DFT results

Q: What does PET-OMAD-S (machine-learned potential) give for CaZnGe (space group P6₃/mmc)?
A: The elastic modulus C44 is 37.24 GPa, the Poisson's ratio (Hill) is 0.189, the vL (polycrystal) is 4.790 km s⁻¹, the S-wave velocity of the polycrystalline material is 2.966 km s⁻¹ and the ΘD (elastic) is 353.3 K.

Task: estimate the PET-OMat-S (machine-learned potential) result for MgZn4SSe4 (space group I-4m2) (on the lattice of CdZn4SSe4).
Answer: elastic modulus C44 32.41 GPa, Poisson's ratio (Hill) 0.286, vL (polycrystal) 4.368 km s⁻¹, S-wave velocity of the polycrystalline material 2.392 km s⁻¹ and ΘD (elastic) 275.1 K

Q: What does r²SCAN give for SnNi₅ (space group P6̄2m) (remark: doubtful)?
A: The elastic modulus C44 is 60.41 GPa, the Poisson's ratio (Hill) is 0.340, the vL (polycrystal) is 5.393 km s⁻¹, the S-wave velocity of the polycrystalline material is 2.653 km s⁻¹ and the ΘD (elastic) is 388.6 K.

Task: estimate the PET-OMat-S+D3(BJ) (machine-learned potential) result for AgLiIn2Te4 (space group I-4).
Answer: elastic modulus C44 15.09 GPa, Poisson's ratio (Hill) 0.357, vL (polycrystal) 2.927 km s⁻¹, S-wave velocity of the polycrystalline material 1.379 km s⁻¹ and ΘD (elastic) 144.6 K